First-principles data

## W in Im-3m, ordered alloy formed by replacing 1 out of every 16 W atoms with Mo, charge-neutral W₁₅Mo cell with Pm-3m symmetry, uniaxial tensile loading along [100], all other stress components relaxed to zero
RPBE results
remark: not checked against measurements; earlier instabilities weren't tested
ideal tensile strength (first peak of the true stress): 27.4 GPa
engineering tensile strain at the peak stress: 15 %

## HfZrO4 in Pc, F on O's site next to Y on Hf's site, polar orthorhombic phase, Hf and Zr in alternate (001) planes, charge 0, on the O site with 2 Hf at 2.04 to 2.13 Å and 1 Zr at 2.17 Å
r²SCAN results
remark: such values missed their lab check
initial-state O 1s binding-energy shift from the perfect crystal (one atom 3.1 Å from the defect's centre, the lower in value of 2 sorts there): 0.01 eV
initial-state O 1s binding-energy shift from the perfect crystal (one atom 3.1 Å from the defect's centre, the higher in value of 2 sorts there): 0.07 eV
initial-state O 1s binding-energy shift from the perfect crystal (one atom 3.3 Å from the defect's centre, the lower in value of 2 sorts there): -0.14 eV
initial-state O 1s binding-energy shift from the perfect crystal (one atom 3.3 Å from the defect's centre, the higher in value of 2 sorts there): 0.06 eV
initial-state O 1s binding-energy shift from the perfect crystal (one atom 3.4 Å from the defect's centre): 0.02 eV
initial-state O 1s binding-energy shift from the perfect crystal (one atom 3.5 Å from the defect's centre): 0.06 eV

## Ti-substituted GaN (P63mc, Ga-site dopant fraction 2.78%, dopant concentration 1.2×10²¹ cm⁻³), periodic neutral doping, host r2SCAN lattice, single mirror plane at the site, without spin-orbit coupling
LAK on r2SCAN geometries results
remark: not checked against measurements; another form is close in energy, and other methods may prefer it; dopant states pin the Fermi level, so the carrier count is an estimate
mean energy of the second-lowest majority-spin Ti d level in the conduction band (above the valence band edge): 3.85 eV
bottom of the second-lowest majority-spin Ti d level in the conduction band (above the valence band edge): 3.79 eV
top of the second-lowest majority-spin Ti d level in the conduction band (above the valence band edge): 3.89 eV
filling of the second-lowest majority-spin Ti d level in the conduction band: 0.0 %
share on Ti of the second-lowest majority-spin Ti d level in the conduction band: 82 %

## gaseous BCl(hmds), name: (bis(trimethylsilyl)amido)chloroboron
ωB97M-V//ωB97X-D3(BJ) results
remark: not checked against measurements
adiabatic ionization energy: 5.21 eV

## bare tetragonal SrTiO3(001), TiO2-ended, ordered monolayer of the alcohol C4H10O (R-OH → RO* + H*, R = butyl, H* on a surface anion)
BEEF-vdW on rev-vdW-DF2 geometries results
remark: this kind of calculation missed its lab check; at one density or more, protons moved, so the layer isn't quite the equation's product
packing density with the lowest energy per molecule (out of 3.3 and 4.95): 3.30 molecules/nm²

## Si2H6 adsorbed on Si-terminated Mo3Si(110) precovered with 5.9 I per nm², 1.35 nm² cell
rev-vdW-DF2 results
remark: it may split as it lands
net Bader charge on the adsorbate: -0.02 e
work function change on adsorption: 0.02 eV
highest harmonic wavenumber of the adsorbate: 2159 cm-1

## NbSi₂ in P6₂22, Na solute, chemical-potential range limited by precipitation of the pure elements or by vacancies forming spontaneously, without other compounds as competing phases
optB86b-vdW on r2SCAN geometries results
remark: the same calculation in r2SCAN missed its lab check
equilibrium activation energy of diffusion by Si vacancies, from its most stable site (Nb-rich): 2.36 eV
equilibrium activation energy of diffusion by Si vacancies, from its most stable site (Si-rich): 3.96 eV

## gaseous CoBr(CO)2, name: bromodicarbonylcobalt
binary-encounter-Bethe (BEB) theory on Hartree-Fock orbitals with an ωB97M-V threshold results
remark: not checked against measurements
electron-impact ionization rate coefficient (Maxwellian electrons, kT = 2 eV): 4.3e-16 m³/s
electron-impact ionization rate coefficient (Maxwellian electrons, kT = 3 eV): 3e-15 m³/s

## CH₃CH₂C(ads) → CH₃CHC(ads) + H(ads) on Al/Cu-terminated η2-CuAl(001) in the b < c < a axis setting
harmonic transition-state theory on r2SCAN+rVV10//rev-vdW-DF2 results
remark: the same calculation in rev-vdW-DF2 missed its lab check on barriers
log10 of the forward rate constant in s⁻¹ (200 °C): 2.0
log10 of the forward rate constant in s⁻¹ (300 °C): 3.9
log10 of the forward rate constant in s⁻¹ (400 °C): 5.2
log10 of the backward rate constant in s⁻¹ (300 °C, per site at unit coverages): 8.0

## H-Si(111) surface with each top Si atom singly terminated, etch step (*Si)2SiI2 + HI(g) → (*Si)SiI3 + *SiH (HI breaking the Si-Si back bond; once the site has reacted with 1 HI), 1.15 nm² slab model
r2SCAN+rVV10 results
remark: this method missed its lab check on barriers; a higher saddle may lie on the way; other bonds change too
activation barrier (from the adsorbed state): 1.81 eV
transition-state energy (relative to the separated reactants): 1.57 eV
reverse barrier (from an intermediate): 1.18 eV
overall barrier (largest rise from any state to a later one): 1.81 eV

## amorphous In-Zn-O with In:Zn = 2:1, Zn atom (neighbours O at 1.83, 1.85 and 2.01 Å; nearest metal In at 2.82 Å; 3.11 Å from the defect) at interstitial H (charge +1; as a hydroxyl; nearest metals Zn at 2.5 Å, In at 2.6 Å, In at 2.7 Å, In at 3.1 Å and Zn at 3.1 Å)
LAK on r2SCAN geometries results
remark: such values missed their lab check; a learned potential made the glass; includes a lasting rearrangement of the glass
quadrupole coupling C_Q of ⁶⁷Zn: 49.6 MHz
field-gradient asymmetry η: 0.77

## ilmenite-type RbNbO3, stress-free, space group R-3
HSE06 on r2SCAN+rVV10 geometries results
remark: not checked against measurements; the ilmenite-type cell's phonons weren't tested
theoretical band gap: 5.49 eV

## gas-phase dissociative ionization e⁻ + Pt(MeCp)HMe2 → PtHMe2⁺ + MeCp + 2 e⁻
r2SCAN-D4//ωB97X-D3(BJ) results
remark: not checked against measurements
thermochemical threshold energy at 0 K: 10.04 eV

## wurtzite Al₀.₆₇Sc₀.₃₃N(0001) film sandwiched between two Pt(111) electrodes under short-circuit boundary conditions, 8 cation planes thick, ordered alloy with zigzag chains of the rarer cation, fcc Pt strained to fit the film, abrupt single-domain model, polarized from bottom to top, with one added H atom in the layer of cation plane 7 from the bottom, one per 55 Å², neutral cell
spin-polarized r2SCAN+rVV10 on geometries relaxed without spin results
remark: not checked against measurements
formation energy of the added H (relative to H2 at 0 K, uncorrected): 0.22 eV

## (Be, Zr)-codoped GaN in the rocksalt structure (16.7% and 16.7% of cation sites, respectively), fully relaxed, single Ga₃₂Be₈Zr₈N₄₈ SQS
r2SCAN+rVV10 results
volume per cation site: 20.14 Å³

## gas-phase exchange SiH(N(CH₃)₂)3 + Zn(C₂H₅)₂ = Si(CH₂CH₃)(N(CH₃)₂)3 + ZnH(C₂H₅)
ωB97X-D3(BJ) results
activation entropy at 298 K and 1 bar (from separated reactants, singlet path): -226.4 J/(mol K)
zero-point contribution to the activation enthalpy (from separated reactants, singlet path): 9.2 kJ/mol

## InGaZnO₄ in P2/m, vacancy–W complex (V_In–W_In), ordered rows of Ga and Zn, defect charge -1, electron spin 1/2, sites: In (6 O neighbours, avg. 2.19 Å) and In (6 O neighbours, avg. 2.19 Å), symmetry ≈ C1
r2SCAN on HSE06 geometries results
remark: sensitive to the k-mesh
net spin on all the Ga atoms: 0.01 electrons
net spin on all the In atoms: 0.05 electrons
net spin on all the O atoms: 0.20 electrons
net spin on all the W atoms: 0.74 electrons
net spin on all the Zn atoms: 0.00 electrons

## 4H-SiC, substitutional Mo on the Si site, 4H, Si(k) site, charge state +1, 1 unpaired electron, free-carrier scattering neglected, defect concentration 1×10²⁰ cm⁻³, directionally averaged
HSE06 (partly with r2SCAN force constants) + T-matrix and Boltzmann transport results
remark: the same calculation in r2SCAN missed its lab check on dopants that give free carriers; leaves out scattering by the defect's spin or reorientation; rough, as its electronic state depends on the k-points; the force constants are rough
lattice thermal conductivity at 300 K (with only the defect's mass change): 202 W/(m K)

## Si–O bond cleavage in the gallium silicate cluster model SiF₃–OGa(OH)₂(H₂O) by F⁻ in aqueous solution, with 3 extra explicit water molecules and 1 M etchant, via an associative route
ωB97M-V/C-PCM//B3LYP-D4 results
remark: this method missed its lab check; includes the metal's uptake of water; the metal may hold too few waters; forms with a further bridge, which can be much lower, were left out
Gibbs energy of the third intermediate relative to the separated reactants (adduct, 25 °C): -57.8 kJ/mol
Gibbs energy of the fourth transition state relative to the separated reactants (H transfer, 25 °C): -39.6 kJ/mol
Gibbs energy of the fourth intermediate relative to the separated reactants (adduct, 25 °C): -41.8 kJ/mol
Gibbs energy of the fifth transition state relative to the separated reactants (Si-O breaks, 25 °C): -20.8 kJ/mol
Gibbs energy of the product complex relative to the separated reactants (25 °C): -31.3 kJ/mol

## amorphous In-Ga-Zn oxide (In:Ga:Zn = 1:3:6), O atom (bonded to 2 In and 2 Zn; 2.68 Å from the defect) at an O vacancy holding one H (charge -1; as H on metal; the missing O was bonded to 3 In and 1 Zn; nearest metals In at 2.1 Å, Zn at 2.3 Å, In at 2.4 Å, In at 2.4 Å and In at 3.1 Å)
HSE06 on r2SCAN geometries results
remark: such values missed their lab check; a learned potential made the glass; it may ionize in a larger cell; metals trap two of the electrons, and in HSE06 such forms are almost never as stable as charge +1
quadrupole coupling C_Q of ¹⁷O: -2.04 MHz

## EtCpH adsorbed on Al-terminated Ni2Al3(10-11), EtCpH: 1-ethylcyclopentadiene
rev-vdW-DF2 results
remark: this method missed its lab check on binding energies
harmonic free energy of adsorption at 10 Pa (200 °C): -0.56 eV
harmonic free energy of adsorption at 10 Pa (300 °C): -0.26 eV
harmonic free energy of adsorption at 10 Pa (400 °C): 0.03 eV

## amorphous mixed oxide of indium, gallium and zinc in the atomic proportions 1:4:1, Ga atom (bonded to 4 O; 2.76 Å from the defect) at interstitial H (charge -1; as a hydroxyl; nearest metals Ga at 2.4 Å, Zn at 2.5 Å, Ga at 2.8 Å, In at 2.8 Å and Zn at 3.0 Å)
r²SCAN results
remark: such values missed their lab check; a learned potential made the glass; metals trap two of the electrons, and in HSE06 such forms are almost never as stable as charge +1
quadrupole coupling C_Q of ⁷¹Ga: 19.2 MHz
field-gradient asymmetry η: 0.47

## (CH₃)₃CN-precovered Mo(110) (2.9 (CH₃)₃CN per nm²) with adsorbed HCOO, lateral cell area: 1.75 nm²
optB88-vdW//rev-vdW-DF2 results
remark: the same calculation in rev-vdW-DF2 missed its lab check on clean surfaces; the clean surface's cell may differ in width
change in adsorption energy from the clean surface (positive if weaker): 0.14 eV

## rhombohedral LaAlO₃ in R-3c, interstitial Ga diffusion, path: the lowest for long-range travel, charge +1
r²SCAN results
remark: rough, as the host's stress is far from linear; a rival form or path lies close; not checked against measurements
migration volume (positive if pressure raises the barrier): 5.0 Å³
slope of the migration barrier with tensile biaxial strain in the (001) plane: -187 meV/%
slope of the migration barrier with tensile strain under uniaxial stress along [100] (minimum over orientations): -121 meV/%
slope of the migration barrier with tensile strain under uniaxial stress along [100] (maximum over orientations): 82 meV/%